Calculated properties

TiNbSr2O6 [P4/mmm] was studied in DFT (r2SCAN), where its density of states within about 0.2 eV of the Fermi level equals 0.195 states/eV per atom.